Computed values

- HfSiO4/Si(001), O vacancy (charge 0; 0.4 Å into the amorphous HfSiO4 from the interface; nearest its centre are Si at 1.3 Å, Hf at 1.6 Å and O at 2.1 Å) in a stack: PBEsol on HSE06 geometries (remark: atoms' shifts narrowly missed their lab check; one small model of the interface) initial-state shift in the 2p binding energy of one silicon atom caused by the defect centered 3.9 Å away 0.05 eV, initial-state shift in the 2p binding energy of one silicon atom caused by the defect centered 4.1 Å away -0.10 eV, initial-state shift in the 1s binding energy of one oxygen atom caused by the defect centered 4.1 Å away -0.05 eV, initial-state shift in the 4f binding energy of one hafnium atom caused by the defect centered 4.1 Å away 0.06 eV